Computed values

According to r²SCAN, MnGa4 (Im-3m) has a second-largest principal plasma energy ħω_p as a fraction of the largest of 1, a flat-surface solar absorptance of 49 %, a T_vis (daylight, 10 nm thick film) of 16 %, a −ε_1/ε_2 at 633 nm of 0.00, a 633 nm reflectivity of 45 % and a polarization contrast in reflectance at 633 nm of 0 points.
According to r²SCAN, tetragonal ThMg (P4/nmm) has a second-largest principal plasma energy ħω_p as a fraction of the largest of 1, a flat-surface solar absorptance of 24 %, a T_vis (daylight, 10 nm thick film) of 17 %, a −ε_1/ε_2 at 633 nm of 0.88, a 633 nm reflectivity of 76 % and a polarization contrast in reflectance at 633 nm of 5 points.
According to r²SCAN, monoclinic Ti₂Nb₂C₃ (C2/m) has a second-largest principal plasma energy ħω_p as a fraction of the largest of 0.79, a flat-surface solar absorptance of 46 %, a T_vis (daylight, 10 nm thick film) of 26 %, a −ε_1/ε_2 at 633 nm of 0.00, a 633 nm reflectivity of 51 % and a polarization contrast in reflectance at 633 nm of 8 points.
According to r2SCAN+rVV10, hexagonal LaNbGe₃ (P6₃/mmc) has a second-largest principal plasma energy ħω_p as a fraction of the largest of 0.90, a flat-surface solar absorptance of 49 %, a T_vis (daylight, 10 nm thick film) of 20 %, a −ε_1/ε_2 at 633 nm of 0.00, a 633 nm reflectivity of 51 % and a polarization contrast in reflectance at 633 nm of 3 points.